We ran LC-ωPBE-D3(BJ)/SMD//B3LYP-D4 on the breaking of the Sc-O bond in a cluster model of Sc2O3, ScCl2(H2O)-OSc(OH)2(H2O), by HF with H3O⁺ participation in the aqueous phase (3 further explicit waters, etchant at 1 mol/L, its parts already together, a path on which the metal first binds the new group) (remark: this method missed its lab check; the metal has fewer neighbors than in many solids, so may react far more easily than its film; the metal may hold too few waters; ωB97M-V's barriers on metals are below measured ones; forms with a further bridge, which can be much lower, were left out) and found that its Gibbs energy barrier at 25 °C (largest rise from the reactants or any minimum reached first) is 44.8 kJ/mol and its log10 of the Eyring rate per bond in s⁻¹ (25 °C, 1 mol/L of preassociated etchant) is 4.9.
We ran PBE0-D3(BJ)/SMD//B3LYP-D4 on the aqueous oxidation of the In-As bond of In(OH)2(H2O)-AsH2 (a cluster model of InAs) by Cl2 (3 further explicit waters, etchant at 1 mol/L, an alternative to the lowest path found, multistep oxidation) (remark: this method missed its lab check; rough, as a constrained structure stands in for a saddle; the metal has fewer neighbors than in many solids, so may react far more easily than its film; the metal may hold too few waters; ωB97M-V's barriers on metals are below measured ones) and found that its Gibbs energy barrier at 25 °C (largest rise from the reactants or any minimum reached first) is 24.5 kJ/mol.
We ran ωB97M-V/SMD//B3LYP-D4 on Si-C bond rupture in the SiF3-CF3 model cluster by HF2⁻(aq), representing a pristine or plasma-processed low-k film (3 further explicit waters, etchant at 1 mol/L, a second alternative to the lowest path found, associative path) (remark: this method missed its lab check; rough, as a constrained structure stands in for a saddle) and found that its Gibbs energy barrier at 25 °C (largest rise from the reactants or any minimum reached first) is 106.5 kJ/mol.
When Si–O bond cleavage in the low-k organosilicate cluster model Si(OSiH3)(CH3)2–OSiH3 by HF2⁻ with NH4⁺ in aqueous solution (3 further explicit waters, etchant at 1 mol/L, its parts already together, associative path) is calculated with ωB97M-V/C-PCM//B3LYP-D4 (remark: this method missed its lab check), the Gibbs energy barrier at 25 °C (largest rise from the reactants or any minimum reached first) is 87.2 kJ/mol and the log10 of the Eyring rate per bond in s⁻¹ (25 °C, 1 mol/L of preassociated etchant) is -2.5.
When the aqueous cleavage of the Si-Si bond of Si(OH)3-SiH2BH3⁻ (a cluster model of boron-doped silicon) by water (3 further explicit waters, in pure water, an alternative to the lowest path found, direct path with no adduct) is calculated with ωB97M-V/C-PCM//B3LYP-D4 (remark: this method missed its lab check), the Gibbs energy barrier at 25 °C (largest rise from the reactants or any minimum reached first) is 171.6 kJ/mol.
We ran PBE0-D3(BJ)/SMD//B3LYP-D4 on the aqueous cleavage of the Si-N bond of SiF3-N(SiH3)2 (a cluster model of silicon nitride) by F⁻ (1 further explicit water, etchant at 1 mol/L, associative path) (remark: this method missed its lab check; with so few waters the barrier may be far off; ωB97M-V's Si-N barriers are far below those from measured etch rates) and found that its Gibbs energy barrier at 25 °C (largest rise from the reactants or any minimum reached first) is 69.7 kJ/mol and its log10 of the Eyring rate per bond in s⁻¹ (25 °C, 1 mol/L of etchant) is 0.6.
When the HO2⁻-mediated cleavage of the Si-N bond of the silicon nitride cluster model SiH(OH)2-NHSiH3 in water, the O-O bond of HO2⁻ staying intact (3 further explicit waters, etchant at 1 mol/L, associative path) is calculated with PBE0-D3(BJ)/SMD//B3LYP-D4 (remark: this method missed its lab check; ωB97M-V's Si-N barriers are far below those from measured etch rates), the Gibbs energy barrier at 25 °C (largest rise from the reactants or any minimum reached first) is 39.9 kJ/mol and the log10 of the Eyring rate per bond in s⁻¹ (25 °C, 1 mol/L of etchant) is 5.8.
When the aqueous cleavage of the Si-Si bond of Si(OH)3-SiH2CH3 (a cluster model of carbon-doped silicon) by F⁻ (3 further explicit waters, etchant at 1 mol/L, an alternative to the lowest path found, associative path) is calculated with ωB97M-V/C-PCM//B3LYP-D4 (remark: this method missed its lab check), the Gibbs energy barrier at 25 °C (largest rise from the reactants or any minimum reached first) is 66.9 kJ/mol.
We ran ωB97M-V/C-PCM//B3LYP-D4 on the wet-etch step in which aqueous NH2O⁻ breaks the Si-Ge bond of the SiGe cluster model SiH(GeH3)(OH)-GeH3 (3 further explicit waters, etchant at 1 mol/L, associative path) (remark: this method missed its lab check; ωB97M-V's barriers for Ge and SiGe are far above those from measured etch rates) and found that its Gibbs energy barrier at 25 °C (largest rise from the reactants or any minimum reached first) is 37.9 kJ/mol and its log10 of the Eyring rate per bond in s⁻¹ (25 °C, 1 mol/L of etchant) is 6.1.
We ran PBE0-D3(BJ)/SMD//B3LYP-D4 on the aqueous cleavage of the Ge-Ge bond of Ge(OGeH3)2(GeH3)-GeH3 (a cluster model of germanium under its native oxide) by F⁻ (3 further explicit waters, etchant at 1 mol/L, direct path with no adduct) (remark: this method missed its lab check; ωB97M-V's barriers for Ge and SiGe are far above those from measured etch rates) and found that its Gibbs energy barrier at 25 °C (largest rise from the reactants or any minimum reached first) is 126.0 kJ/mol and its log10 of the Eyring rate per bond in s⁻¹ (25 °C, 1 mol/L of etchant) is -9.3.
We ran ωB97M-V/SMD//B3LYP-D4 on the wet-etch step in which aqueous OH⁻ breaks the Si-Ge bond of the SiGe cluster model Si(GeH3)(SiH3)(OH)-GeH3 (3 further explicit waters, etchant at 1 mol/L, associative path) (remark: this method missed its lab check; ωB97M-V's barriers for Ge and SiGe are far above those from measured etch rates) and found that its Gibbs energy barrier at 25 °C (largest rise from the reactants or any minimum reached first) is 57.9 kJ/mol, its log10 of the Eyring rate per bond in s⁻¹ (25 °C, 1 mol/L of etchant) is 2.7 and its log10 of the second-order Eyring rate constant per bond in L mol⁻¹ s⁻¹ (25 °C, dilute limit) is 5.3.
We ran ωB97M-V/SMD//B3LYP-D4 on the aqueous reaction of water with the Ga2O3 model cluster GaCl2(H2O)-OGa(OH)2(H2O) that breaks the Ga–O bond (3 further explicit waters, in pure water, hydrolysis) (remark: this method missed its lab check; the metal has fewer neighbors than in many solids, so may react far more easily than its film; the metal may hold too few waters; ωB97M-V's barriers on metals are below measured ones; forms with a further bridge, which can be much lower, were left out) and found that its Gibbs energy barrier at 25 °C (largest rise from the reactants or any minimum reached first) is 28.0 kJ/mol and its log10 of the Eyring rate per bond in s⁻¹ (25 °C, in pure water) is 7.9.
When the wet-etch step in which aqueous OH⁻ breaks the Ge-O bond of the GeO cluster model Ge(OH)-OGeOH (3 further explicit waters, etchant at 1 mol/L, associative path) is calculated with PBE0-D3(BJ)/SMD//B3LYP-D4 (remark: this method missed its lab check), the Gibbs energy barrier at 25 °C (largest rise from the reactants or any minimum reached first) is 70.0 kJ/mol and the log10 of the Eyring rate per bond in s⁻¹ (25 °C, 1 mol/L of etchant) is 0.5.
When the wet-etch step in which aqueous HF2⁻ breaks the Si-N bond of the SiCN cluster model SiF3-NHCH3 (3 further explicit waters, etchant at 1 mol/L, associative path) is calculated with DLPNO-CCSD(T)/CBS//B3LYP-D4 plus ωB97M-V/SMD solvation (remark: this method missed its lab check; ωB97M-V's Si-N barriers are far below those from measured etch rates), the Gibbs energy barrier at 25 °C (largest rise from the reactants or any minimum reached first) is 59.9 kJ/mol and the log10 of the Eyring rate per bond in s⁻¹ (25 °C, 1 mol/L of etchant) is 2.3.
When the breaking of the silicon–nitrogen bond of Si(CH3)2(NH2)-NHSiH3, a cluster mimicking SiCN, by the F⁻ anion with the NH4⁺ cation in water (3 further explicit waters, etchant at 1 mol/L, its parts already together, associative path) is calculated with ωB97M-V/C-PCM//B3LYP-D4 (remark: this method missed its lab check; ωB97M-V's Si-N barriers are far below those from measured etch rates), the Gibbs energy barrier at 25 °C (largest rise from the reactants or any minimum reached first) is 76.8 kJ/mol and the log10 of the Eyring rate per bond in s⁻¹ (25 °C, 1 mol/L of preassociated etchant) is -0.7.
When the cleavage of the Si–N bond of the silicon nitride cluster model Si(NH2)3-NH2 by HF in aqueous solution (4 further explicit waters, etchant at 1 mol/L, associative path) is calculated with LC-ωPBE-D3(BJ)/SMD//B3LYP-D4 (remark: this method missed its lab check; ωB97M-V's Si-N barriers are far below those from measured etch rates), the Gibbs energy barrier at 25 °C (largest rise from the reactants or any minimum reached first) is 23.6 kJ/mol and the log10 of the Eyring rate per bond in s⁻¹ (25 °C, 1 mol/L of etchant) is 8.7.
When the aqueous reaction in which the HO2⁻ anion oxidizes the silicon–germanium bond of the SiGe model cluster SiF3-Ge(GeH3)3 (3 further explicit waters, etchant at 1 mol/L, multistep oxidation) is calculated with LC-ωPBE-D3(BJ)/SMD//B3LYP-D4 (remark: this method missed its lab check; another path, with a much lower barrier, may be taken instead; ωB97M-V's barriers for Ge and SiGe are far above those from measured etch rates), the Gibbs energy barrier at 25 °C (largest rise from the reactants or any minimum reached first) is 55.3 kJ/mol and the log10 of the Eyring rate per bond in s⁻¹ (25 °C, 1 mol/L of etchant) is 3.1.
When the aqueous reaction between HF and Si(OH)3-CH2SiH3 (a cluster analogue of SiC or SiCO) that breaks the Si–C linkage (6 further explicit waters, etchant at 1 mol/L, dissociative path) is calculated with ωB97M-V/C-PCM//B3LYP-D4 (remark: this method missed its lab check), the Gibbs energy barrier at 25 °C (largest rise from the reactants or any minimum reached first) is 166.4 kJ/mol and the log10 of the Eyring rate per bond in s⁻¹ (25 °C, 1 mol/L of etchant) is -16.4.
We ran PBE0-D3(BJ)/SMD//B3LYP-D4 on the wet-etch step in which aqueous HF2⁻ breaks the Si-Ge bond of the SiGe cluster model Si(OH)F2-GeH3 (3 further explicit waters, etchant at 1 mol/L, associative path) (remark: this method missed its lab check; ωB97M-V's barriers for Ge and SiGe are far above those from measured etch rates) and found that its Gibbs energy barrier at 25 °C (largest rise from the reactants or any minimum reached first) is 41.8 kJ/mol and its log10 of the Eyring rate per bond in s⁻¹ (25 °C, 1 mol/L of etchant) is 5.5.
We ran PBE0-D3(BJ)/SMD//B3LYP-D4 on the breaking of the Si-Ge bond in a cluster model of SiGe, Si(GeH3)(OH)F-GeH3, on reaction with HF in the aqueous phase (3 further explicit waters, etchant at 1 mol/L, associative path) (remark: this method missed its lab check; ωB97M-V's barriers for Ge and SiGe are far above those from measured etch rates) and found that its Gibbs energy barrier at 25 °C (largest rise from the reactants or any minimum reached first) is 64.3 kJ/mol and its log10 of the Eyring rate per bond in s⁻¹ (25 °C, 1 mol/L of etchant) is 1.5.
When the reaction of the SiO2 model cluster Si(OH)2F-OSiH3 with two molecules of HF in water that breaks the Si–O bond (3 further explicit waters, etchant at 1 mol/L, its parts already together, a second alternative to the lowest path found, associative path) is calculated with r²SCAN-D4/SMD//B3LYP-D4 (remark: this method missed its lab check), the Gibbs energy barrier at 25 °C (largest rise from the reactants or any minimum reached first) is 43.3 kJ/mol.
When the breaking of the Si-O bond in a cluster model of SiO2, Si(OH)2F-OSi(OH)3, on reaction with H3PO4 in the aqueous phase (6 further explicit waters, etchant at 1 mol/L, an alternative to the lowest path found, associative path) is calculated with LC-ωPBE-D3(BJ)/SMD//B3LYP-D4 (remark: this method missed its lab check), the Gibbs energy barrier at 25 °C (largest rise from the reactants or any minimum reached first) is 51.8 kJ/mol.
When the cleavage of the Si–N bond of the silicon nitride cluster model SiF3-NHSiH3 by HF in aqueous solution (4 further explicit waters, etchant at 1 mol/L, associative path) is calculated with LC-ωPBE-D3(BJ)/SMD//B3LYP-D4 (remark: this method missed its lab check; ωB97M-V's Si-N barriers are far below those from measured etch rates), the Gibbs energy barrier at 25 °C (largest rise from the reactants or any minimum reached first) is 48.9 kJ/mol and the log10 of the Eyring rate per bond in s⁻¹ (25 °C, 1 mol/L of etchant) is 4.2.
When the aqueous cleavage of the Ge-Si bond of Ge(SiH3)(OH)2-SiH3 (a cluster model of SiGe) by OH⁻ (no further explicit waters, etchant at 1 mol/L, associative path) is calculated with LC-ωPBE-D3(BJ)/SMD//B3LYP-D4 (remark: this method missed its lab check; with so few waters the barrier may be far off; ωB97M-V's barriers for Ge and SiGe are far above those from measured etch rates), the Gibbs energy barrier at 25 °C (largest rise from the reactants or any minimum reached first) is 58.7 kJ/mol and the log10 of the Eyring rate per bond in s⁻¹ (25 °C, 1 mol/L of etchant) is 2.5.